{"formula": "WRu2Si", "sg": "P4/mmm", "xc": "MACE-MPA-0 (machine-learned potential)", "C44 [GPa]": 128.0, "Poisson's ratio νH in the Hill approximation": 0.303, "aggregate compressional wave velocity VP [km s⁻¹]": 6.156, "S-wave velocity of the polycrystalline material [km s⁻¹]": 3.270, "Debye temperature ΘD from the average sound velocity [K]": 454.8}
{"formula": "tetragonal AgZr2Hf", "sg": "P4/mmm", "xc": "SevenNet-0 (machine-learned potential)", "remark": "doubtful: it relaxed to a cell whose proportions differ from the given one's by over 8%", "C44 [GPa]": 30.18, "Poisson's ratio νH in the Hill approximation": 0.431, "aggregate compressional wave velocity VP [km s⁻¹]": 3.738, "S-wave velocity of the polycrystalline material [km s⁻¹]": 1.300, "Debye temperature ΘD from the average sound velocity [K]": 157.2}
{"formula": "tetragonal Co3TaSc2", "sg": "P4/mmm", "xc": "MACE-MPA-0 (machine-learned potential)", "C44 [GPa]": 54.91, "Poisson's ratio νH in the Hill approximation": 0.300, "aggregate compressional wave velocity VP [km s⁻¹]": 5.096, "S-wave velocity of the polycrystalline material [km s⁻¹]": 2.723, "Debye temperature ΘD from the average sound velocity [K]": 367.4}
{"formula": "PtAg8", "sg": "I4/mmm", "xc": "EAM (force field)", "C44 [GPa]": 54.24, "Poisson's ratio νH in the Hill approximation": 0.350, "aggregate compressional wave velocity VP [km s⁻¹]": 3.569, "S-wave velocity of the polycrystalline material [km s⁻¹]": 1.716, "Debye temperature ΘD from the average sound velocity [K]": 225.3}
{"formula": "Co8Al", "sg": "I4/mmm", "xc": "PET-OMat-S (machine-learned potential)", "C44 [GPa]": 122.8, "Poisson's ratio νH in the Hill approximation": 0.282, "aggregate compressional wave velocity VP [km s⁻¹]": 5.783, "S-wave velocity of the polycrystalline material [km s⁻¹]": 3.188, "Debye temperature ΘD from the average sound velocity [K]": 474.3}
{"formula": "tetragonal NpNa4O5", "sg": "I4/m", "xc": "r2SCAN meta-GGA", "remark": "doubtful", "C44 [GPa]": 46.10, "Poisson's ratio νH in the Hill approximation": 0.215, "aggregate compressional wave velocity VP [km s⁻¹]": 4.548, "S-wave velocity of the polycrystalline material [km s⁻¹]": 2.740, "Debye temperature ΘD from the average sound velocity [K]": 385.0}
{"formula": "tetragonal CuAuPt4Co2", "sg": "P4mm", "xc": "EAM (force field)", "C44 [GPa]": 69.26, "Poisson's ratio νH in the Hill approximation": 0.388}
{"formula": "tetragonal Pd5Y2Ge2", "sg": "P4/mmm", "xc": "MACE-MPA-0 (machine-learned potential)", "C44 [GPa]": 44.16, "highest phonon frequency at q = 0 for the cell used in the calculation [cm^-1]": 222.6, "Poisson's ratio νH in the Hill approximation": 0.350, "aggregate compressional wave velocity VP [km s⁻¹]": 4.347, "S-wave velocity of the polycrystalline material [km s⁻¹]": 2.089, "Debye temperature ΘD from the average sound velocity [K]": 266.3}
{"formula": "trigonal CdRbSbBr6", "sg": "P312", "xc": "DFT (PBEsol)", "C44 [GPa]": 5.20, "Poisson's ratio νH in the Hill approximation": 0.338, "aggregate compressional wave velocity VP [km s⁻¹]": 2.118, "S-wave velocity of the polycrystalline material [km s⁻¹]": 1.049, "Debye temperature ΘD from the average sound velocity [K]": 104.9}
{"formula": "ZnHfO3", "sg": "R-3", "xc": "DFT (PBEsol)", "C44 [GPa]": 26.76, "highest phonon frequency at q = 0 for the cell used in the calculation [cm^-1]": 661.5, "Poisson's ratio νH in the Hill approximation": 0.389, "aggregate compressional wave velocity VP [km s⁻¹]": 5.154, "S-wave velocity of the polycrystalline material [km s⁻¹]": 2.197, "Debye temperature ΘD from the average sound velocity [K]": 328.4}
{"formula": "trigonal Ag7Au2", "sg": "P-31m", "xc": "MACE-MPA-0 (machine-learned potential)", "C44 [GPa]": 22.81, "Poisson's ratio νH in the Hill approximation": 0.368, "aggregate compressional wave velocity VP [km s⁻¹]": 3.262, "S-wave velocity of the polycrystalline material [km s⁻¹]": 1.492, "Debye temperature ΘD from the average sound velocity [K]": 191.1}
{"formula": "tetragonal Au4Ti", "sg": "I4/m", "xc": "r2SCAN meta-GGA", "C44 [GPa]": 70.77, "Poisson's ratio νH in the Hill approximation": 0.383, "aggregate compressional wave velocity VP [km s⁻¹]": 3.651, "S-wave velocity of the polycrystalline material [km s⁻¹]": 1.591, "Debye temperature ΘD from the average sound velocity [K]": 208.2}
{"formula": "tetragonal Co3Fe2Mn", "sg": "P4/mmm", "xc": "MEAM (force field)", "C44 [GPa]": 133.2, "Poisson's ratio νH in the Hill approximation": 0.350, "aggregate compressional wave velocity VP [km s⁻¹]": 5.931, "S-wave velocity of the polycrystalline material [km s⁻¹]": 2.849, "Debye temperature ΘD from the average sound velocity [K]": 421.8}
{"formula": "tetragonal GaAgSr2", "sg": "P4/mmm", "xc": "PET-OMat-S (machine-learned potential)", "C44 [GPa]": 20.67, "Poisson's ratio νH in the Hill approximation": 0.229, "aggregate compressional wave velocity VP [km s⁻¹]": 3.335, "S-wave velocity of the polycrystalline material [km s⁻¹]": 1.976, "Debye temperature ΘD from the average sound velocity [K]": 209.9}
{"formula": "tetragonal Bi2SnMg", "sg": "I-42d", "xc": "PET-MAD-S 1.6+D3(BJ) (machine-learned potential)", "C44 [GPa]": 17.47, "Poisson's ratio νH in the Hill approximation": 0.338}
{"formula": "trigonal InSiCN", "sg": "P3m1", "xc": "MACE-MPA-0+D3(BJ) (machine-learned potential)", "C44 [GPa]": 58.09, "Poisson's ratio νH in the Hill approximation": 0.295, "aggregate compressional wave velocity VP [km s⁻¹]": 6.988, "S-wave velocity of the polycrystalline material [km s⁻¹]": 3.767, "Debye temperature ΘD from the average sound velocity [K]": 539.8}
{"formula": "κ-Mo4Zr9O3", "xc": "CHGNet 0.3.0 (machine-learned potential)", "C44 [GPa]": 14.96, "Poisson's ratio νH in the Hill approximation": 0.432}
{"formula": "tetragonal Al7Cu2Co5", "sg": "P4/mmm", "xc": "SevenNet-l3i5 (machine-learned potential)", "C44 [GPa]": 86.21, "Poisson's ratio νH in the Hill approximation": 0.338}
{"formula": "Ni4Cu3Al", "sg": "I4/mmm", "xc": "SevenNet-0 (machine-learned potential)", "C44 [GPa]": 92.11, "Poisson's ratio νH in the Hill approximation": 0.359, "aggregate compressional wave velocity VP [km s⁻¹]": 5.558, "S-wave velocity of the polycrystalline material [km s⁻¹]": 2.608, "Debye temperature ΘD from the average sound velocity [K]": 388.4}
{"formula": "tetragonal ordered HgS0.5Se0.5", "sg": "I-42d", "xc": "DFT (PBEsol)", "C44 [GPa]": 23.27, "Poisson's ratio νH in the Hill approximation": 0.376, "aggregate compressional wave velocity VP [km s⁻¹]": 3.103, "S-wave velocity of the polycrystalline material [km s⁻¹]": 1.382, "Debye temperature ΘD from the average sound velocity [K]": 154.7}
{"formula": "AgCu4Al3", "sg": "P3m1", "xc": "SevenNet-0 (machine-learned potential)", "C44 [GPa]": 33.81, "Poisson's ratio νH in the Hill approximation": 0.365, "aggregate compressional wave velocity VP [km s⁻¹]": 4.860, "S-wave velocity of the polycrystalline material [km s⁻¹]": 2.238, "Debye temperature ΘD from the average sound velocity [K]": 310.0}
{"formula": "cubic AlAgPdHf", "sg": "F-43m", "xc": "DFT (PBEsol)", "C44 [GPa]": 54.65, "Poisson's ratio νH in the Hill approximation": 0.416}
{"formula": "hexagonal NaRb2As", "sg": "P63/mmc", "xc": "DFT (PBEsol)", "C44 [GPa]": 9.24, "Poisson's ratio νH in the Hill approximation": 0.247, "aggregate compressional wave velocity VP [km s⁻¹]": 2.889, "S-wave velocity of the polycrystalline material [km s⁻¹]": 1.675, "Debye temperature ΘD from the average sound velocity [K]": 169.0}
{"formula": "tetragonal GaAgAu2Ba", "sg": "I-4m2", "xc": "PET-OMAD-S (machine-learned potential)", "C44 [GPa]": 15.78, "Poisson's ratio νH in the Hill approximation": 0.414, "aggregate compressional wave velocity VP [km s⁻¹]": 2.866, "S-wave velocity of the polycrystalline material [km s⁻¹]": 1.100, "Debye temperature ΘD from the average sound velocity [K]": 130.5}
{"formula": "tetragonal Al2AgNi3", "sg": "P4/mmm", "xc": "PET-OMat-S (machine-learned potential)", "C44 [GPa]": 91.25, "Poisson's ratio νH in the Hill approximation": 0.341, "aggregate compressional wave velocity VP [km s⁻¹]": 5.361, "S-wave velocity of the polycrystalline material [km s⁻¹]": 2.633, "Debye temperature ΘD from the average sound velocity [K]": 377.1}
{"formula": "tetragonal AlPt2Hf2Sb", "sg": "I-42d", "xc": "MACE-MPA-0+D3(BJ) (machine-learned potential)", "C44 [GPa]": 67.18, "Poisson's ratio νH in the Hill approximation": 0.332, "aggregate compressional wave velocity VP [km s⁻¹]": 4.466, "S-wave velocity of the polycrystalline material [km s⁻¹]": 2.238, "Debye temperature ΘD from the average sound velocity [K]": 273.9}
{"formula": "GaP", "sg": "P42/mnm", "expt.": "GaP (F-43m): Poisson's ratio 0.31 (single crystal), Knoop hardness 9.45 GPa (25 g load, varies by ±1550 MPa with indenter orientation), longitudinal speed of sound 6.3 km/s, transverse speed of sound 3.75 km/s; GaP (zincblende, F-43m): Debye temperature 445 K", "xc": "DFT (PBEsol)", "C44 [GPa]": 40.55, "Poisson's ratio νH in the Hill approximation": 0.291, "Vickers hardness predicted by an empirical model [GPa]": 5.671, "aggregate compressional wave velocity VP [km s⁻¹]": 5.688, "S-wave velocity of the polycrystalline material [km s⁻¹]": 3.087, "Debye temperature ΘD from the average sound velocity [K]": 370.4}
{"formula": "rhombohedral AlCu4Ni2", "sg": "R3m", "xc": "PET-OMat-S (machine-learned potential)", "C44 [GPa]": 52.39, "Poisson's ratio νH in the Hill approximation": 0.330, "aggregate compressional wave velocity VP [km s⁻¹]": 5.279, "S-wave velocity of the polycrystalline material [km s⁻¹]": 2.656, "Debye temperature ΘD from the average sound velocity [K]": 388.7}
{"formula": "HfTiNbN3", "sg": "P3m1", "xc": "MACE-MPA-0 (machine-learned potential)", "C44 [GPa]": 162.1, "Poisson's ratio νH in the Hill approximation": 0.300, "aggregate compressional wave velocity VP [km s⁻¹]": 6.851, "S-wave velocity of the polycrystalline material [km s⁻¹]": 3.664, "Debye temperature ΘD from the average sound velocity [K]": 551.8}
{"formula": "Ga2PAs", "sg": "P4/mmm", "xc": "GFN1-xTB (tight binding)", "C44 [GPa]": 24.33, "Poisson's ratio νH in the Hill approximation": 0.327, "aggregate compressional wave velocity VP [km s⁻¹]": 4.569, "S-wave velocity of the polycrystalline material [km s⁻¹]": 2.316, "Debye temperature ΘD from the average sound velocity [K]": 289.7}
{"formula": "MoIr8", "sg": "I4/mmm", "xc": "PET-MAD-S 1.6 (machine-learned potential)", "C44 [GPa]": 217.0, "Poisson's ratio νH in the Hill approximation": 0.218, "aggregate compressional wave velocity VP [km s⁻¹]": 5.005, "S-wave velocity of the polycrystalline material [km s⁻¹]": 3.005, "Debye temperature ΘD from the average sound velocity [K]": 406.8}
{"formula": "MgSc2Pd4Sn", "sg": "R-3m", "xc": "PET-MAD-S 1.6 (machine-learned potential)", "C44 [GPa]": 26.73, "Poisson's ratio νH in the Hill approximation": 0.366, "aggregate compressional wave velocity VP [km s⁻¹]": 4.344, "S-wave velocity of the polycrystalline material [km s⁻¹]": 1.999, "Debye temperature ΘD from the average sound velocity [K]": 259.9}